According to DFT-r2SCAN, a neutral vacancy on the barium sublattice in BaSn2Te3 (barium tin telluride) (space group Pmc21, No. 26) (simulation box of 24 atoms) has a mean outward shift of the defect site's first shell of neighbours of -0.005 Å and a largest shift of a host atom of 0.260 Å.
According to DFT-r2SCAN, a neutral vacancy on the aluminum sublattice (site 2 of 2) in ordered In0.25Al0.75N (space group Amm2, No. 38) (simulation box of 32 atoms) has a mean outward shift of the defect site's first shell of neighbours of 0.332 Å and a largest shift of a host atom of 0.348 Å.
According to DFT-r2SCAN, a neutral vacancy on the lead sublattice (site 3 of 3) in ordered PbSe0.6Te0.4 (space group Immm, No. 71) (simulation box of 30 atoms) has a mean outward shift of the defect site's first shell of neighbours of 0.018 Å and a largest shift of a host atom of 0.164 Å.
At the DFT-r2SCAN level, a neutral phosphorus-on-antimony antisite in ordered InP0.75Sb0.25 (space group R3m, No. 160) (simulation box of 32 atoms) shows a mean outward shift of the defect site's first shell of neighbours of -0.174 Å and a largest shift of a host atom of 0.206 Å.
According to r2SCAN+D3(BJ), a neutral S-on-Ti antisite (site 2 of 2) in ZrTi4S10 (space group P-3m1) (45-atom cell) has a mean outward shift of the defect site's first shell of neighbours of 0.010 Å and a largest shift of a host atom of 0.252 Å.
According to DFT-r2SCAN, a neutral vacancy on the gallium sublattice (next to 2 As and 2 N) in AsGa2N (space group Cm, No. 8) (simulation box of 32 atoms) has a mean outward shift of the defect site's first shell of neighbours of 0.160 Å and a largest shift of a host atom of 0.873 Å.
According to DFT-HSE06, a neutral Pb vacancy in Sc2PbZrO6 (space group Pmn21) (40-atom cell) has a mean outward shift of the defect site's first shell of neighbours of 0.098 Å and a largest shift of a host atom of 0.321 Å.
According to DFT-HSE06, a neutral vacancy on the fluorine sublattice (next to 2 Ca, 8 F, 1 Na and 1 Y) in NaCaYF6 (sodium calcium yttrium fluoride) (space group P3, No. 143) (simulation box of 27 atoms) has a mean outward shift of the defect site's first shell of neighbours of 0.002 Å and a largest shift of a host atom of 0.042 Å.
According to DFT-r2SCAN, a neutral C vacancy (next to 3 Si) in Sn2Si4C3Ge3 (space group P1) (24-atom cell) has a mean outward shift of the defect site's first shell of neighbours of -0.379 Å and a largest shift of a host atom of 1.643 Å.
At the DFT-r2SCAN level, a neutral mercury-on-sulfur antisite in Hg4SSeTe2 (space group I-42m, No. 121) (simulation box of 32 atoms) shows a mean outward shift of the defect site's first shell of neighbours of 0.209 Å and a largest shift of a host atom of 0.266 Å.
At the DFT-PBEsol level, a neutral vacancy on the ytterbium sublattice in half-Heusler NiSbYb (simulation box of 24 atoms) shows a mean outward shift of the defect site's first shell of neighbours of -0.144 Å and a largest shift of a host atom of 0.144 Å.
According to r2SCAN+rVV10, a neutral vacancy on the molybdenum sublattice (site 3 of 3) in Mo3S6Se2Sn (space group P3m1, No. 156) (simulation box of 36 atoms) has a mean outward shift of the defect site's first shell of neighbours of 0.094 Å and a largest shift of a host atom of 0.255 Å.